DFT results

HSE06 hybrid DFT predicts that the (110) face of CdPb2SnTe4 (P4mm) (film thickness 12.6 Å) has a VBM depth below vacuum of 4.45 eV. r2SCAN+rVV10 predicts that Cr_{Co}⁰ in Co3CrMg2S8 (R-3m) (28-atom host supercell) (remark: not the ground state) has a total spin moment m_s of the cell of 9 Bohr magnetons and a maximum site-projected spin moment of 2.824 Bohr magnetons.